Within DFT-r2SCAN, an O vacancy near the interface of amorphous Al2O3 on β-Ga2O3(-201) (1.0 Å into the amorphous Al2O3 from interface 2, at a site bonded to 3 Al) (remark: one site in one model; one charge is only metastable; a lower structure may be missing; the same calculation in HSE06 missed its lab check) is found to have a defect transition energy (+2/+1) measured upward from the top of the β-Ga2O3 valence band of 4.06 eV and a defect transition energy (+2/0) measured upward from the top of the β-Ga2O3 valence band of 3.65 eV.